Computed values

- Pd5Te2 in C2/c, #15: DFT-r2SCAN electrons per atom (filled shells, Pd 4d) 9.3, band centre from the Fermi level (filled shells, Pd 4d) -2.74 eV, electrons per atom (filled shells, Te 5s) 1.7, band centre from the Fermi level (filled shells, Te 5s) -12.40 eV, electrons per atom (filled shells, Te 5p) 3.9, band centre from the Fermi level (filled shells, Te 5p) -4.74 eV
- Ag3Pd2 in P2_1/m, #11: DFT-r2SCAN electrons per atom (filled shells, Pd 4d) 9.5, band centre from the Fermi level (filled shells, Pd 4d) -2.10 eV, electrons per atom (filled shells, Ag 4d) 9.9, band centre from the Fermi level (filled shells, Ag 4d) -4.48 eV
- Mn2CeRaO5 in P4/mmm, #123: r2SCAN+U electrons per atom (filled shells, O 2p) 5.1, band centre from the Fermi level (filled shells, O 2p) -4.09 eV
- C12H21NO2 in Cc, #9: r2SCAN+rVV10 electrons per atom (filled shells, C 2p) 2.9, band centre from the valence band top (filled shells, C 2p) -3.80 eV, electrons per atom (filled shells, H 1s) 0.7, band centre from the valence band top (filled shells, H 1s) -4.39 eV, electrons per atom (filled shells, O 2p) 4.8, band centre from the valence band top (filled shells, O 2p) -3.23 eV